Simulation summary

formula  method  remark  E<sub>m</sub> of the P–vacancy complex on Ru sites, ∥ [-12-1-3] [eV]  migration barrier of the pair of substitutional P and a vacancy on Ru sites (in the plane, perpendicular to [-12-1-3]) [eV]
P diffusion along the (21-31) twin boundary in hcp Ru  DFT-PBEsol  the same calculation in r2SCAN missed its lab check; may depend on the cell's width  1.74  2.04